Simulation summary

Task: estimate the GGA-PBEsol result for YCaB4 (P6/mmm, hexagonal) (same cell size and shape as CaScB4).
Answer: N(E) within ~0.2 eV of EF 0.289 states/eV per atom, Drude plasma energy ħω_p averaged over directions 3.805 eV, Drude plasma frequency for light polarized in the basal plane 4.530 eV, ħω_p,c 1.548 eV, orientationally averaged ρλ figure of merit 17.66 10⁻¹⁶ Ω m² and ρλ perpendicular to the c-axis 12.61 10⁻¹⁶ Ω m²

Task: estimate the LDA result for MgLi2SbS4 (I-42m).
Answer: N(E) within ~0.2 eV of EF 0.412 states/eV per atom

Q: What does r²SCAN give for LiNbPtZn (F-43m)?
A: The mh* (harmonic average over directions) is 0.225 m₀.

Q: What does GGA-PBEsol give for AlInO3 (P2_1/m, monoclinic)?
A: The conduction-band effective mass is 0.32 m₀.

Task: estimate the PBEsol+D3 result for Ca4BaTe5 (C2/m, monoclinic).
Answer: average volume per atom 32.8 Å³/atom

Q: What does HSE give for KAgO2 (C2/c)?
A: The average volume per atom is 20.1 Å³/atom.

Task: estimate the r²SCAN+D3(BJ) result for SbS2 (C2/m, monoclinic) ((001) biaxial strain, ε = -0.5%) (remark: without LO-TO splitting).
Answer: ω_max(Γ) 484 cm-1

Q: What does r²SCAN give for GaMn3 (Fm-3m, cubic)?
A: The ΔHf is -0.18 eV atom⁻¹.

Q: What does r²SCAN give for M'-type yttrium tantalate (+2% (100) biaxial strain, out-of-plane dimension fixed)?
A: The low-frequency dielectric constant is 18.4.

Task: estimate the r²SCAN result for CuNiCo (P3m1, trigonal).
Answer: N(E) within ~0.2 eV of EF 0.911 states/eV per atom, Fermi velocity averaged over the Fermi surface 3.502 10⁵ m/s, spin polarization ratio near the Fermi energy -68.58 % and largest on-site spin moment 1.967 Bohr magnetons

Q: What does r²SCAN give for Sn2CuPd (Fm-3m, cubic)?
A: The average volume per atom is 18.7 Å³/atom.

Task: estimate the GGA-PBEsol result for GaRhNb6 (Pm-3, cubic).
Answer: Voigt-Reuss-Hill Poisson ratio ν_VRH 0.314, polycrystalline P-wave velocity 5.835 km/s, vt (polycrystal) 3.040 km/s and Debye temperature from elastic wave velocities 396.2 K